LDA (VWN) run on Ni₂CoSi₆ (space group P-3m1) finished: DOS within ~0.4 eV of EF = 0.215 states/eV per atom
r²SCAN run on ordered Sn₀.₅Ge₀.₂₅Si₀.₂₅(11-20) surface (space group R3m), film thickness: 6.4 Å, termination: H finished: calculated Eg (direct) = 1.496 eV